Computed values

calcium palladium gold arsenide (Ca2Pd3AuAs4) in P-4m2, tetragonal, neutral As vacancy defect (site 2 of 3), 40-atom cell, from the pure elements by r2SCAN+SOC (remark: doubtful: it includes the strain energy of another functional's geometry) → formation enthalpy 0.9 eV
ScNi4Ga intermetallic in F-43m, cubic, Co substituting for Ni, 1 in 16 by HSE06 → electronic density of states near the Fermi level (within about 0.4 eV) 0.500 states/eV per atom
magnesium zinc oxide (MgZn3O4), (100)-oriented film, about 11 Å thick, with Cd for the outermost Zn by PBEsol → EA 3.2 eV
NiGaSn intermetallic in F-43m, cubic, neutral interstitial O, 24-atom cell, from the pure elements by HSE06 (remark: doubtful: it includes the strain energy of another functional's geometry) → formation enthalpy 2.0 eV